DFT results

| compound | space group | case | functional | remark | result |
|---|---|---|---|---|---|
| CrRe2 | P-3m1, #164 | - | DFT (PBE) | - | lattice parameter along the a axis 2.728 Å; c-axis lattice parameter 6.560 Å; crystal density 16.67 g/cm³; mean distance to the closest neighbouring atom 2.652 Å; shortest interatomic distance 2.652 Å |
| PdCoFe | Imm2, #44 | neutral palladium-on-cobalt antisite defect (Pd(Co)), 27-atom cell, from the pure elements | r2SCAN meta-GGA | doubtful: it includes the strain energy of another functional's geometry | ΔE_f -0.2 eV |
| In2CuLiTe4 | I-4, #82 | - | DFT (PBEsol) | - | bulk modulus K 37 GPa |
| RuTiGe | - | film with its surfaces parallel to the (001) planes, about 12 Å thick (on the ordered crystal's own axes), with Ta for the outermost Ti | DFT (PBEsol) | - | density of states N(E) averaged over approximately E_F ± 0.2 eV 0.605 states/eV per atom |
| CoSbO4 | Imma, #74 | - | DFT (PBEsol) | - | lattice parameter along the a axis 5.646 Å; b 6.241 Å; c-axis lattice parameter 8.224 Å; crystal density 5.609 g/cm³; mean distance to the closest neighbouring atom 1.926 Å; shortest interatomic distance 1.902 Å |
| ZnGa2S4 | I-42m | (101) surface, 4.6 Å film | r2SCAN meta-GGA | doubtful: it includes the strain energy of another functional's geometry | surface formation energy 0.6 J m-2 |
| delta-tungsten mononitride | P-6m2, #187 | carbon-for-nitrogen substitution (C(N)), 1 in 18 | DFT (PBE) | - | density of states N(E) averaged over approximately E_F ± 0.4 eV 0.498 states/eV per atom |
| dititanium nitride | R-3m, #166 | (11-20)-oriented surface, 4.5 Å film | DFT (PBEsol) | - | E_vac − E_F 3.3 eV |
| Al2YN3 | P-3m1, #164 | neutral aluminum-on-yttrium antisite defect (Al(Y)), 24-atom cell, from the pure elements | DFT (PBE) | - | ΔE_f 0.6 eV |
| silver metagermanate | Pmmn, #59 | (100)-oriented surface, 4.6 Å film | r2SCAN meta-GGA | doubtful | E_vac − E_F 5.3 eV |
| bismuth oxyselenide | I4/mmm, #139 | neutral bismuth-site vacancy (V(Bi)), 25-atom cell, from the pure elements | DFT (PBE) | - | ΔE_f 4.0 eV |
| CdCuGe | Ima2 | Bi substituting for Ge, 1 in 8 | PBEsol+D3(BJ) | doubtful: it includes the strain energy of another functional's geometry | ΔE_sub 0.2 eV |